DFT results

1. orthorhombic InAgSn$_{8}$ (C222), on the lattice of AgAuSn8: HISS density of states within about 0.2 eV of the Fermi energy 0.418 states/eV per atom
2. tetragonal MnCo$_{3}$Ga$_{4}$ (P4/mmm), +2% uniaxial strain along [001]: r2SCAN density of states within about 0.2 eV of the Fermi energy 0.491 states/eV per atom, spin polarization around the Fermi energy 10.98 %, max. atomic spin moment m$_{s}$ 3.274 μB, strain energy per atom 6.143 meV per atom, σ$_{uniaxial}$ (tensile > 0) -1.498 GPa
3. triclinic NiTeSe$_{4}$ (P$\bar{1}$): rVV10 density of states within about 0.2 eV of the Fermi energy 0.549 states/eV per atom
4. tetragonal SrCoSi (P4/nmm): HISS+SOC density of states within about 0.2 eV of the Fermi energy 0.385 states/eV per atom
5. Y2MgAl (P4/mmm): HSE12s density of states within about 0.2 eV of the Fermi energy 0.505 states/eV per atom, Fermi-surface average of v$_{F}$ 4.099 10⁵ m/s, isotropic shear modulus μ (Hill approximation) 36.86 GPa, Young's modulus (Voigt–Reuss–Hill average) 90.06 GPa, second-order elastic constant C$_{11}$ 79.72 GPa, second-order elastic constant C$_{12}$ 39.55 GPa
6. tetragonal FeCoNi$_{2}$ (P4/mmm), +2% biaxial strain in the (001) plane: OFR2 density of states within about 0.2 eV of the Fermi energy 0.598 states/eV per atom, Fermi-surface average of v$_{F}$ 3.796 10⁵ m/s, spin polarization around the Fermi energy -49.91 %, max. atomic spin moment m$_{s}$ 2.823 μB, strain energy per atom 8.006 meV per atom, average in-plane stress (tensile positive) 6.123 GPa
7. tetragonal W$_{8}$Pd (I4/mmm): OFR2 density of states within about 0.2 eV of the Fermi energy 0.823 states/eV per atom
8. tetragonal Ru$_{4}$PdSi$_{5}$ (P4/mmm): MS-B86bl density of states within about 0.2 eV of the Fermi energy 0.185 states/eV per atom
9. MnP-type PdSi (Pnma), -2.4% biaxial strain in the (100) plane: HSE06 density of states within about 0.2 eV of the Fermi energy 0.209 states/eV per atom, average in-plane stress (tensile positive) -7.789 GPa
10. tetragonal yttrium dicarbide, -1% uniaxial strain along [110]: LDA+SOC density of states within about 0.2 eV of the Fermi energy 0.263 states/eV per atom, Fermi-surface average of v$_{F}$ 9.106 10⁵ m/s
11. tetragonal MgMoIr$_{2}$ (P4/mmm): BLYP density of states within about 0.2 eV of the Fermi energy 0.665 states/eV per atom, Fermi-surface average of v$_{F}$ 5.283 10⁵ m/s
12. rhombohedral MgTi$_{2}$C (R$\bar{3}$m): PBEsol+SOC density of states within about 0.2 eV of the Fermi energy 0.571 states/eV per atom, Fermi-surface average of v$_{F}$ 2.516 10⁵ m/s
13. tetragonal Ni$_{2}$CuIn$_{4}$ (I4/mmm): r2SCAN (remark: doubtful) density of states within about 0.2 eV of the Fermi energy 0.366 states/eV per atom
14. hexagonal HfPt$_{2}$Ga (P6$_{3}$/mmc), +1.5% biaxial strain in the (11-20) plane, other dimensions held: SCAN density of states within about 0.2 eV of the Fermi energy 0.370 states/eV per atom
15. tetragonal SRO (I4/mcm), -1% biaxial strain in the (110) plane: r²SCAN+SOC density of states within about 0.2 eV of the Fermi energy 0.249 states/eV per atom, max. atomic spin moment m$_{s}$ 1.415 μB, largest magnitude of the atomic orbital moment μ$_{L}$ 0.031 μB; vs measured: unstrained SrRuO3 (perovskite, Pnma): ordered moment = 1.4 μB (for Ru, neutron diffraction)
16. trigonal Ti$_{2}$S$_{2}$SeTe (P3m1): r²SCAN+rVV10+SOC density of states within about 0.2 eV of the Fermi energy 0.378 states/eV per atom
17. orthorhombic ScInZr$_{2}$C$_{4}$ (Cmmm): HSE06 density of states within about 0.2 eV of the Fermi energy 0.439 states/eV per atom
18. Hf4AsC2S (P-6m2), on the lattice of Hf4AuC2S: optB88-vdW density of states within about 0.2 eV of the Fermi energy 0.312 states/eV per atom
19. cubic Zr$_{6}$In$_{2}$N (Fm$\bar{3}$m): WC density of states within about 0.2 eV of the Fermi energy 1.163 states/eV per atom
20. NiCuAl2 (Cm): WC density of states within about 0.2 eV of the Fermi energy 0.233 states/eV per atom, Fermi-surface average of v$_{F}$ 8.295 10⁵ m/s
21. monoclinic Nb$_{2}$WVC$_{4}$ (Cm): r²SCAN+SOC density of states within about 0.2 eV of the Fermi energy 0.598 states/eV per atom
22. cubic Au$_{3}$Cu (Pm$\bar{3}$m), -4.5% uniaxial strain along [111]: WC (remark: doubtful) density of states within about 0.2 eV of the Fermi energy 0.292 states/eV per atom, Fermi-surface average of v$_{F}$ 9.050 10⁵ m/s, strain energy per atom 12.35 meV per atom
23. trigonal HfNb$_{3}$CN$_{3}$ (P3m1), on the lattice of HfZr3CN3: r2SCAN density of states within about 0.2 eV of the Fermi energy 0.354 states/eV per atom
24. ScInBiO2 (I4mm): LDA density of states within about 0.2 eV of the Fermi energy 0.234 states/eV per atom
25. Y2Ni6B (Fm-3m): vdW-DF2 density of states within about 0.2 eV of the Fermi energy 0.707 states/eV per atom
26. orthorhombic NbCrCo (Imma), at 3 GPa: r2SCAN density of states within about 0.2 eV of the Fermi energy 1.237 states/eV per atom
27. cubic Ba$_{2}$SrNa (F$\bar{4}$3m), on the lattice of Ba2SrCa: rMS-RPBEl density of states within about 0.2 eV of the Fermi energy 1.482 states/eV per atom
28. trigonal Zr$_{4}$Si$_{2}$CN (P$\bar{3}$m1), -2.25% biaxial strain in the (0001) plane: LDA density of states within about 0.2 eV of the Fermi energy 0.329 states/eV per atom, strain energy per atom 13.74 meV per atom, average in-plane stress (tensile positive) -6.648 GPa
29. Mo2WB6 (R-3m): HISS density of states within about 0.2 eV of the Fermi energy 0.243 states/eV per atom
30. cubic TaV$_{2}$Ru (F$\bar{4}$3m): r²SCAN+rVV10 density of states within about 0.2 eV of the Fermi energy 0.618 states/eV per atom, Fermi-surface average of v$_{F}$ 4.511 10⁵ m/s, direction-averaged Drude plasma frequency 5.490 eV, directionally averaged resistivity–mean free path product 9.267 10⁻¹⁶ Ω m²
31. hexagonal Sc$_{3}$In$_{4}$Si$_{2}$ (P$\bar{6}$2m): vdW-DF-cx density of states within about 0.2 eV of the Fermi energy 0.546 states/eV per atom
32. monoclinic AgCuZn$_{4}$ (C2/m): PBEsol density of states within about 0.2 eV of the Fermi energy 0.226 states/eV per atom, isotropic shear modulus μ (Hill approximation) 31.97 GPa, Young's modulus (Voigt–Reuss–Hill average) 87.80 GPa, direction-averaged Drude plasma frequency 8.846 eV, directionally averaged resistivity–mean free path product 8.867 10⁻¹⁶ Ω m², Poisson's ratio ν$_{H}$ in the Hill approximation 0.373